Calculated properties

With r2SCAN+rVV10, we obtain for GdMgNi3Pt [R3m] a net magnetization of 1.07 μB per atom.